Simulation summary

Within DFT-PBEsol, Zr2Fe2Al (space group No. 71) (uniaxially strained by +1.5% along [100]) is found to have an electronic DOS in a window of about ±0.2 eV centered on the Fermi energy of 0.752 states/eV per atom, a total energy per atom referenced to zero strain of 1.358 meV/atom and a σ (uniaxial, tension positive) of 1.826 GPa.